Computed values

HSE06 hybrid DFT run on (001) SnS surface (space group P4/nmm), 23.0 Å slab (remark: doubtful: it includes the strain energy of another functional's geometry) finished: surface energy = -0.14 J/m2
BEEF-vdW run on (001) Cu4MnTe4 surface (space group I-42m), 17.7 Å slab finished: density of states within about 0.2 eV of the Fermi energy = 0.472 states/eV per atom, spin polarization ratio near the Fermi energy = 43.70 %, maximum spin magnetic moment on a single atom = 3.573 μ_B
PET-OMat-S (machine-learned potential) run on Sc3SiSe2 (space group C2/c), (010) surface, 17.2 Å film finished: surface energy = 1.35 J/m2
HSE06 hybrid DFT run on Y3TaO7 (space group Cmcm), Hf incorporated on the Ta sublattice (Hf_Ta), sublattice concentration 1/4 (remark: doubtful: it includes the strain energy of another functional's geometry) finished: ΔE_sub = 1.45 eV